{"formula": "diamond cubic Si", "sg": "Fd3̄m", "case": "substitutional In dopant adjacent to Fe in an interstitial position (In_Si–Feᵢ), overall spin moment 4 μB when the defect charge is +1, 3 μB when it is 0", "xc": "HISS", "remark": "such values missed their lab check", "E_rel (q = +1, from the q = 0 geometry) [eV]": 0.08, "S (q = +1, from the q = 0 geometry)": 4.0, "accepting-mode phonon energy ħΩ for charge state +1, along the +1/0 configuration coordinate [meV]": 21, "E_rel (q = 0, from the q = +1 geometry) [eV]": 0.08, "S (q = 0, from the q = +1 geometry)": 3.8, "accepting-mode phonon energy ħΩ for charge state 0, along the +1/0 configuration coordinate [meV]": 21}
{"formula": "monoclinic HfO₂", "case": "Ti-on-Hf substitution adjacent to N in an interstitial position (Ti_Hf–Nᵢ), total spin moment of 1 μB in the -2 charge state and 0 μB in the -3 charge state, with a metastable structure in the -2 charge state", "xc": "DD-r2SCAN", "remark": "one charge is never the lowest (negative U); the same atoms are lower as another defect; such values missed their lab check", "E_rel (q = -2, from the q = -3 geometry) [eV]": 1.91, "S (q = -2, from the q = -3 geometry)": 75, "accepting-mode phonon energy ħΩ for charge state -2, along the -2/-3 configuration coordinate [meV]": 23, "E_rel (q = -3, from the q = -2 geometry) [eV]": 1.67, "S (q = -3, from the q = -2 geometry)": 65, "accepting-mode phonon energy ħΩ for charge state -3, along the -2/-3 configuration coordinate [meV]": 22}
{"formula": "beta-Si3N4", "sg": "P63/m", "case": "Ti on Si's site next to a vacancy of N, on the N site with 3 Si neighbours at a mean 1.73 Å, net spin 0 μB at charge -1 and 1 μB at charge -2, in a metastable form at charge -2", "xc": "r2SCAN", "remark": "such values missed their lab check", "E_rel (q = -1, from the q = -2 geometry) [eV]": 0.62, "S (q = -1, from the q = -2 geometry)": 8.4, "accepting-mode phonon energy ħΩ for charge state -1, along the -1/-2 configuration coordinate [meV]": 61, "E_rel (q = -2, from the q = -1 geometry) [eV]": 0.63, "S (q = -2, from the q = -1 geometry)": 8.5, "accepting-mode phonon energy ħΩ for charge state -2, along the -1/-2 configuration coordinate [meV]": 61}
{"formula": "4H-SiC", "sg": "P63mc", "case": "C on Si's site next to a vacancy of Si, on the hexagonal site of Si and the quasi-cubic site of Si, net spin 2 μB at charge -2 and 1 μB at charge -3", "xc": "r2SCAN", "remark": "the spin is unsure; such values missed their lab check", "E_rel (q = -2, from the q = -3 geometry) [eV]": 0.27, "S (q = -2, from the q = -3 geometry)": 3.5, "accepting-mode phonon energy ħΩ for charge state -2, along the -2/-3 configuration coordinate [meV]": 65, "E_rel (q = -3, from the q = -2 geometry) [eV]": 0.30, "S (q = -3, from the q = -2 geometry)": 3.7, "accepting-mode phonon energy ħΩ for charge state -3, along the -2/-3 configuration coordinate [meV]": 70}
{"formula": "wurtzite AlN", "case": "Sb-on-N substitution (SbN), overall spin moment 0 μB when the defect charge is 0, 1 μB when it is -1", "xc": "r2SCAN", "remark": "one charge would lose its carrier to a band; from an extrapolated curve; such values missed their lab check", "E_rel (q = -1, from the q = 0 geometry) [eV]": 1.17, "S (q = -1, from the q = 0 geometry)": 25}